| compound | space group | system | functional | result |
|---|---|---|---|---|
| Re3Se4Cl | P-1 | sheet, 2 layers | PBE+D3(BJ) | average nearest-neighbour interatomic distance 2.483 angstrom; thickness between the outermost atoms 16.02 angstrom; average interlayer spacing 8.053 angstrom |
| Pd | - | (111) slab, film thickness 9.1 Å | DFT-PBE | average nearest-neighbour interatomic distance 2.785 angstrom; slab thickness between the outermost nuclei 6.838 angstrom; minimum distance between any two atoms 2.780 angstrom |
| orthorhombic HfVO$_4$ | Cmmm | (010) slab, film thickness 9.9 Å | DFT-r2SCAN | average nearest-neighbour interatomic distance 1.933 angstrom; slab thickness between the outermost nuclei 8.922 angstrom; minimum distance between any two atoms 1.825 angstrom |
| orthorhombic ordered Zr$_{0.5}$Ti$_{0.5}$Si$_2$ | Pmmn | (010) slab, film thickness 7.2 Å | DFT (LDA) | average nearest-neighbour interatomic distance 2.471 angstrom; slab thickness between the outermost nuclei 5.843 angstrom; minimum distance between any two atoms 2.346 angstrom |
| rhombohedral C | R-3m | atomically thin sheet, layer count 2 | rev-vdW-DF2 | average nearest-neighbour interatomic distance 1.423 angstrom; thickness between the outermost atoms 3.500 angstrom; average interlayer spacing 3.500 angstrom |
| hexagonal ScHf$_5$ | P-62m | (10-10) slab, film thickness 9.5 Å | DFT-PBEsol | average nearest-neighbour interatomic distance 3.007 angstrom; slab thickness between the outermost nuclei 7.648 angstrom; minimum distance between any two atoms 2.979 angstrom |
| orthorhombic Ta$_3$Ge$_4$Si$_2$ | C222 | (001) slab, film thickness 13.4 Å | DFT-PBEsol | average nearest-neighbour interatomic distance 2.613 angstrom; slab thickness between the outermost nuclei 11.45 angstrom; minimum distance between any two atoms 2.520 angstrom |
| InGaAlAs$_3$ | - | film with its surfaces parallel to the (11-20) planes, ≈8-Å-thick layer with the outermost As substituted by P, indices in the ordered crystal's lattice basis | DFT (LDA) | average nearest-neighbour interatomic distance 2.426 angstrom; thickness between the outermost atoms 6.753 angstrom; d$_{NN}$ between a substituted site and the rest of the film 2.332 angstrom |
| rhombohedral YCl | R-3m | atomically thin sheet, layer count 2 | PBE+D3(BJ) | average nearest-neighbour interatomic distance 2.763 angstrom; thickness between the outermost atoms 15.72 angstrom; average interlayer spacing 9.360 angstrom |
| Ni3N | P6322 | (11-20) surface, 6.9 Å film | DFT-PBE | average nearest-neighbour interatomic distance 1.845 angstrom; slab thickness between the outermost nuclei 5.804 angstrom; minimum distance between any two atoms 1.789 angstrom |
| Ta$_2$NbGe$_4$Si$_2$ | - | film with its surfaces parallel to the (001) planes, ≈13-Å-thick layer with the outermost Ge substituted by Ti, indices in the ordered crystal's lattice basis | DFT-PBEsol | average nearest-neighbour interatomic distance 2.605 angstrom; thickness between the outermost atoms 11.54 angstrom; d$_{NN}$ between a substituted site and the rest of the film 2.656 angstrom |
| KHgAs | P63/mmc | (11-20) surface, 6.8 Å film | DFT-r2SCAN | average nearest-neighbour interatomic distance 2.807 angstrom; slab thickness between the outermost nuclei 5.013 angstrom; minimum distance between any two atoms 2.511 angstrom |
| MoGeSi | Cmcm | (001) surface, 7.0 Å film | DFT-PBE | average nearest-neighbour interatomic distance 2.566 angstrom; slab thickness between the outermost nuclei 5.066 angstrom; minimum distance between any two atoms 2.518 angstrom |
| orthorhombic AgLiS | Cmcm | (100) slab, film thickness 6.8 Å | DFT (LDA) | average nearest-neighbour interatomic distance 2.348 angstrom; slab thickness between the outermost nuclei 4.705 angstrom; minimum distance between any two atoms 2.327 angstrom |
| LiSbO2 | P4mm | sheet, 2 layers | rev-vdW-DF2 | average nearest-neighbour interatomic distance 1.993 angstrom; thickness between the outermost atoms 5.807 angstrom; average interlayer spacing 4.325 angstrom |
| orthorhombic ordered NiGe$_{0.5}$Si$_{0.5}$ | Pmn2$_1$ | (100) slab, film thickness 5.1 Å | DFT-PBE | average nearest-neighbour interatomic distance 2.289 angstrom; slab thickness between the outermost nuclei 3.380 angstrom; minimum distance between any two atoms 2.245 angstrom |
| Fe4Co | - | (100) film, about 11 Å thick ({211} on the underlying cubic axes), with Ru for the outermost Fe | DFT-PBEsol | average nearest-neighbour interatomic distance 2.400 angstrom; thickness between the outermost atoms 10.45 angstrom; d$_{NN}$ between a substituted site and the rest of the film 2.416 angstrom |
| rhombohedral SnPbSTe | R3m | (11-20) slab, film thickness 6.6 Å | DFT-PBE | average nearest-neighbour interatomic distance 2.742 angstrom; slab thickness between the outermost nuclei 4.609 angstrom; minimum distance between any two atoms 2.553 angstrom |
| orthorhombic Ag$_2$S | Cmcm | (010) slab, film thickness 10.4 Å | DFT-r2SCAN | average nearest-neighbour interatomic distance 2.415 angstrom; slab thickness between the outermost nuclei 10.23 angstrom; minimum distance between any two atoms 2.377 angstrom |
| rhombohedral Sb | - | (11-20) slab, film thickness 4.4 Å | DFT-PBE | average nearest-neighbour interatomic distance 2.893 angstrom; slab thickness between the outermost nuclei 1.801 angstrom; minimum distance between any two atoms 2.893 angstrom |
| BaSi | - | film with its surfaces parallel to the (100) planes, roughly 8 Å in thickness, outermost Ba sites occupied by Y | DFT-PBE | average nearest-neighbour interatomic distance 2.788 angstrom; thickness between the outermost atoms 4.695 angstrom; d$_{NN}$ between a substituted site and the rest of the film 2.933 angstrom |
| rhombohedral SnBiSbS$_4$ | R3m | atomically thin sheet, 1-layer | rev-vdW-DF2 | average nearest-neighbour interatomic distance 2.784 angstrom; thickness between the outermost atoms 10.02 angstrom; unit-cell parameter a 3.996 angstrom |
| RhCo | - | (001) film, about 8 Å thick ({10-11} on the underlying hexagonal axes), with Pt for the outermost Co | DFT-PBEsol | average nearest-neighbour interatomic distance 2.512 angstrom; thickness between the outermost atoms 6.268 angstrom; d$_{NN}$ between a substituted site and the rest of the film 2.492 angstrom |
| trigonal W$_2$MoTaN$_4$ | P3m1 | (11-20) slab, film thickness 5.8 Å | DFT-PBE | average nearest-neighbour interatomic distance 2.072 angstrom; slab thickness between the outermost nuclei 4.260 angstrom; minimum distance between any two atoms 2.051 angstrom |